Calculated properties

Calculations on orthorhombic strontium zinc oxysulfide (SrZnOS) (Cmcm) with r2SCAN meta-GGA yield a ΔE_f of -2.03 eV/atom.
Calculations on tetragonal magnesium beryllium hydride MgBeH4 (I4_1/amd) with r2SCAN meta-GGA yield a distance to the convex hull of 7 meV/atom, a cohesive energy of 2.65 eV/atom and a volumetric mass density of 1.26 g/cm³.
Calculations on K3Pb2CeSe6 (C2/m) with r²SCAN+rVV10 yield a width of the hyperbolic region of 0.29 eV and a mean imaginary dielectric constant ε₂ due to interband transitions at wavelengths of 800 to 2500 nm of 2.5.
With HSE06 hybrid DFT, we obtain for monoclinic iridium vanadium oxide IrV3O9 (C2/c) a calculated E_g^dir of 1.70 eV and a calculated band gap with SOC of 1.58 eV.
With r2SCAN meta-GGA, we obtain for monoclinic Pd-Pt-Cu compound Pd2Pt2Cu3 (C2/m) a reflectance at 450 nm of 61 %, a reflectance at 550 nm of 66 %, a reflectance at 633 nm of 69 % and a reflectance at 650 nm of 69 %.
Calculations on hexagonal Sr-Rh compound Sr5Rh3 (P6_3/mcm) with r2SCAN meta-GGA yield an electric field gradient (EFG) V_zz at rhodium nuclei of -4.75 ×10²¹ V/m² and a (V_xx − V_yy)/V_zz at the Rh site of 0.45.
Calculations on tetragonal AgLiSO4 (I-4) with r2SCAN meta-GGA yield a V/N of 13.9 Å3/atom.
Calculations on orthorhombic Hf2La3O4N3 (Imm2) with r2SCAN meta-GGA yield a m_e*[010] of 0.67 m0, an electron effective mass along the a axis of 1.4 m0 and an effective electron mass in the c direction of 4.3 m0.
With r2SCAN meta-GGA, we obtain for orthorhombic Ba-Ag-In compound Ba3Ag3In2 (Cmcm) a 5d-projected local density of states at the Fermi level per eV per barium atom of 0.83, a 4d-projected local density of states at the Fermi level per eV per silver atom of 0.044, a 5s-projected local density of states at the Fermi level per eV per indium atom of 0.042 and a 5p-projected local density of states at the Fermi level per eV per indium atom of 1.01.
In experiments on ZnGeAs2 (chalcopyrite, I-42d), the band gap is 1.15 eV (at Γ). Calculations on ZnGeAs2 (R3m) with r2SCAN meta-GGA yield a calculated E_gap of 0.00 eV.
Calculations on hexagonal ZnY4N2S (P-6m2) with r2SCAN meta-GGA yield a wavelength of the dip in reflectivity of 410 nm and a dip reflectance of 22 %.
With r2SCAN meta-GGA, we obtain for orthorhombic V-Ga-Sn compound V9Ga2Sn (Pmmm) a ΔE_f of -0.19 eV/atom.